Computed values

rev-vdW-DF2 gives a sheet of H2CoO2 (spins parallel) a WF of 2.22 eV.
LDA predicts that a two-dimensional (2D) nanosheet of TaZrHfS6 (+2.4% biaxial strain in its plane) has a WF of 5.48 eV.
PBEsol predicts that a sheet of MoReS4 (+1.5% biaxial strain in its plane) has a WF of 4.52 eV.
PBEsol predicts that a two-dimensional (2D) nanosheet of CoFePI (+1% biaxial strain in its plane) (remark: doubtful) has a WF of 3.09 eV.
rev-vdW-DF2 gives a two-dimensional (2D) nanosheet of SnGeBi4Se8 (remark: doubtful) a WF of 5.79 eV.
r²SCAN predicts that a two-dimensional (2D) nanosheet of ReMoSe4 has a WF of 4.42 eV.
LDA gives a two-dimensional (2D) nanosheet of WTaS2Se2 (remark: doubtful) a WF of 5.98 eV.
r2SCAN+rVV10 predicts that a sheet of PdNb2Se6 (on the lattice of PdNb2S6) has a WF of 5.25 eV.
PBEsol gives a two-dimensional (2D) nanosheet of GeSeTe (+0.5% biaxial strain in its plane) (remark: doubtful) a WF of 5.16 eV.
LDA predicts that a sheet of MoTe2 (+3.2% biaxial strain in its plane) (remark: doubtful) has a WF of 5.02 eV.
r²SCAN gives a two-dimensional (2D) nanosheet of PtVSe2Te2 (on the lattice of TaPtSe2Te2) (remark: doubtful) a WF of 4.63 eV.
TM gives a two-dimensional (2D) nanosheet of AmOBr (americium oxybromide) (+1.5% biaxial strain in its plane) (remark: doubtful) a WF of 5.23 eV.
HSE06 gives a two-dimensional (2D) nanosheet of Ge2S3Te (+0.8% biaxial strain in its plane) (remark: doubtful) a WF of 5.32 eV.
WC gives a two-dimensional (2D) nanosheet of NbS2 (niobium disulfide) (+2% uniaxial strain in its plane, at right angles to a shortest lattice vector) a WF of 5.29 eV.
mBEEF gives a sheet of Nb2S3Te (-0.8% uniaxial strain along a shortest lattice vector) (remark: doubtful) a WF of 6.12 eV.
PBEsol predicts that a two-dimensional (2D) nanosheet of Ti2ZrHfSe8 (+1% uniaxial strain in its plane, at right angles to a shortest lattice vector, other dimensions held) has a WF of 5.33 eV.
LDA predicts that a two-dimensional (2D) nanosheet of ReWSeS3 (remark: doubtful) has a WF of 4.39 eV.
PBEsol gives a two-dimensional (2D) nanosheet of NiO (nickel oxide) a WF of 4.96 eV.
PBEsol predicts that a two-dimensional (2D) nanosheet of ZrHfS2Te2 has a WF of 5.08 eV.
LDA predicts that a two-dimensional (2D) nanosheet of SnCdSeTe (-1% biaxial strain in its plane) (remark: doubtful) has a WF of 4.54 eV.
r2SCAN+rVV10 predicts that a sheet of In2O has a WF of 4.37 eV.
TASK gives a two-dimensional (2D) nanosheet of SnTiTeS3 (on the lattice of ZrSnTeS3) (remark: doubtful) a WF of 5.83 eV.
HSE06 predicts that a two-dimensional (2D) nanosheet of SnWSeS3 (on the lattice of WReSeS3) has a WF of 5.60 eV.
LDA gives a sheet of GeInGaTe4 (remark: doubtful) a WF of 5.35 eV.
PBEsol gives a two-dimensional (2D) nanosheet of Ge2SSe3 (remark: doubtful) a WF of 5.70 eV.
PBEsol gives a two-dimensional (2D) nanosheet of ReOsO6 (+1.6% biaxial strain in its plane) (remark: doubtful) a WF of 6.10 eV.
PBEsol gives a two-dimensional (2D) nanosheet of Ti4Se3Te5 (on the lattice of Zr4Se3Te5) (remark: doubtful) a WF of 5.00 eV.
optB88-vdW predicts that a sheet of ReMoTe4 has a WF of 4.50 eV.
WC gives a sheet of VOCl (+4.8% biaxial strain in its plane) a WF of 5.57 eV.
r²SCAN predicts that a sheet of SnSeTe has a WF of 5.57 eV.
PBEsol predicts that a two-dimensional (2D) nanosheet of SnNbSe4 (+1% biaxial strain in its plane) has a WF of 5.43 eV.
HSE06 gives a sheet of CrSe2 (remark: not the ground state; doubtful: this k-mesh is coarse for a metal) a WF of 6.41 eV.